{"compound": "MgNi2H3", "space_group": "Cmce, no. 64", "method": "PET-OMat-S (machine-learned potential)", "Hill-averaged shear modulus GH [GPa]": 44.80, "Young's modulus (Voigt–Reuss–Hill average) [GPa]": 118.3, "Hill-averaged Poisson ratio": 0.320, "longitudinal wave velocity of the polycrystalline aggregate [km s⁻¹]": 5.754, "vt (polycrystal) [km s⁻¹]": 2.958, "ΘD (elastic) [K]": 496.8}
{"compound": "Ga5PAs3Sb", "space_group": "R3m, no. 160", "method": "GGA-PBEsol", "Hill-averaged shear modulus GH [GPa]": 39.41, "Young's modulus (Voigt–Reuss–Hill average) [GPa]": 98.72, "C11 [GPa]": 123.7, "C12 [GPa]": 41.80, "C13 [GPa]": 32.63, "C33 [GPa]": 136.8}
{"compound": "SrAu4ZnIn", "space_group": "I-4m2, no. 119", "method": "PET-OMAD-S (machine-learned potential)", "Hill-averaged shear modulus GH [GPa]": 23.10, "Young's modulus (Voigt–Reuss–Hill average) [GPa]": 63.97, "C11 [GPa]": 127.5, "C12 [GPa]": 87.86, "C13 [GPa]": 60.70, "C33 [GPa]": 159.5}
{"compound": "K2FeNiCl6", "space_group": "C2", "method": "SevenNet-0 (machine-learned potential)", "Hill-averaged shear modulus GH [GPa]": 2.89, "Young's modulus (Voigt–Reuss–Hill average) [GPa]": 7.80, "maximum zone-centre vibrational frequency of the computational cell [cm-1]": 333.0, "Hill-averaged Poisson ratio": 0.350, "longitudinal wave velocity of the polycrystalline aggregate [km s⁻¹]": 2.319, "vt (polycrystal) [km s⁻¹]": 1.113}
{"compound": "Ca4MgNbO6", "space_group": "C2/m, no. 12", "method": "SevenNet-0 (machine-learned potential)", "Hill-averaged shear modulus GH [GPa]": 58.38, "Young's modulus (Voigt–Reuss–Hill average) [GPa]": 148.8, "maximum zone-centre vibrational frequency of the computational cell [cm-1]": 435.8, "alloy formation enthalpy from the C2/m parent compounds Mg5NbO6 and Ca5NbO6 [meV/atom]": 23.95, "Hill-averaged Poisson ratio": 0.275, "longitudinal wave velocity of the polycrystalline aggregate [km s⁻¹]": 6.802}
{"compound": "Zr2Au2AlGa", "space_group": "P-4m2, no. 115", "method": "HSE", "Hill-averaged shear modulus GH [GPa]": 60.46, "Young's modulus (Voigt–Reuss–Hill average) [GPa]": 156.8, "alloy formation enthalpy from the F-43m parent compounds ZrAuGa and ZrAuAl [meV/atom]": -0.325, "Hill-averaged Poisson ratio": 0.297, "longitudinal wave velocity of the polycrystalline aggregate [km s⁻¹]": 4.804, "vt (polycrystal) [km s⁻¹]": 2.582}
{"compound": "MoCo2Al", "space_group": "Fm-3m, no. 225", "method": "PET-OMat-S (machine-learned potential)", "Hill-averaged shear modulus GH [GPa]": 43.91, "Young's modulus (Voigt–Reuss–Hill average) [GPa]": 121.8, "C11 [GPa]": 189.8, "C12 [GPa]": 173.0, "C44 [GPa]": 109.3, "Hill-averaged Poisson ratio": 0.386}
{"compound": "Al2InGaN4", "space_group": "I-4, no. 82", "method": "MACE-MPA-0 (machine-learned potential)", "Hill-averaged shear modulus GH [GPa]": 95.07, "Young's modulus (Voigt–Reuss–Hill average) [GPa]": 241.8, "alloy formation enthalpy from the I-42m parent compounds In3GaN4 and Al3GaN4 [meV/atom]": 14.3, "Hill-averaged Poisson ratio": 0.272, "Vickers hardness predicted by an empirical model [GPa]": 14.36, "longitudinal wave velocity of the polycrystalline aggregate [km s⁻¹]": 7.727}
{"compound": "Zr2PdAl3", "space_group": "P6_3/mmc, no. 194", "method": "PET-OMat-S (machine-learned potential)", "Hill-averaged shear modulus GH [GPa]": 74.76, "Young's modulus (Voigt–Reuss–Hill average) [GPa]": 185.4, "C11 [GPa]": 218.0, "C12 [GPa]": 53.82, "C13 [GPa]": 79.92, "C33 [GPa]": 206.3}
{"compound": "BeHg4Te5", "space_group": "Cm, no. 8", "method": "GGA-PBEsol", "Hill-averaged shear modulus GH [GPa]": 16.74, "Young's modulus (Voigt–Reuss–Hill average) [GPa]": 44.60, "Hill-averaged Poisson ratio": 0.332, "longitudinal wave velocity of the polycrystalline aggregate [km s⁻¹]": 2.955, "vt (polycrystal) [km s⁻¹]": 1.481, "ΘD (elastic) [K]": 156.5}
{"compound": "HfNb2TiO8", "space_group": "Cmm2", "method": "MACE-MPA-0 (machine-learned potential)", "Hill-averaged shear modulus GH [GPa]": 73.76, "Young's modulus (Voigt–Reuss–Hill average) [GPa]": 196.6, "Hill-averaged Poisson ratio": 0.333, "longitudinal wave velocity of the polycrystalline aggregate [km s⁻¹]": 6.887, "vt (polycrystal) [km s⁻¹]": 3.449, "ΘD (elastic) [K]": 502.4}
{"compound": "Pt2Ag5", "space_group": "C2/m, no. 12", "method": "MACE-MPA-0 (machine-learned potential)", "Hill-averaged shear modulus GH [GPa]": 36.65, "Young's modulus (Voigt–Reuss–Hill average) [GPa]": 99.11, "Hill-averaged Poisson ratio": 0.352, "longitudinal wave velocity of the polycrystalline aggregate [km s⁻¹]": 3.532, "vt (polycrystal) [km s⁻¹]": 1.688, "ΘD (elastic) [K]": 219.2}